Calculated properties

cubic Zn2CuRu (Fm-3m) by r2SCAN => real permittivity ε′ at 633 nm -3.0, ε″(633 nm) 15
cubic InZnNiZr (F-43m) by r2SCAN => real permittivity ε′ at 633 nm 5.0, ε″(633 nm) 14